Simulation summary

monoclinic Ge2N2Sr3 [No. 11] / HSE06+SOC / undoped Seebeck coefficient (300 K) -3 μV/K / undoped Seebeck coefficient (600 K) -5 μV/K / undoped Seebeck coefficient (900 K) -8 μV/K